DFT results

HSE06 run on 4H-CSi, gold in an interstitial position (Au_i), spin-polarized, total moment 1 μB at charge state 0 and 0 μB at charge state -1, not the lowest-energy structure but a metastable one at charge state 0 (remark: one charge is never the lowest (negative U); such energies were too low in their lab check) finished: vertical emission energy if radiative (electron capture at charge 0) = 0.55 eV, vertical photoionization energy (electron release from charge -1) = 1.44 eV, vertical emission energy if radiative (hole capture at charge -1) = 1.71 eV, vertical photoionization energy (hole release from charge 0) = 2.59 eV
HISS run on monoclinic HfO2 in P21/c, P on O's site, on the O site with 4 Hf neighbours at a mean 2.20 Å, net spin 1 μB at charge +4 and 0 μB at charge +3 (remark: it has rearranged away from the named sites; one charge is never the lowest (negative U); an unsure charge correction; such values missed their lab check) finished: vertical emission energy if radiative (electron capture at charge +4) = 3.30 eV, vertical photoionization energy (electron release from charge +3) = 5.37 eV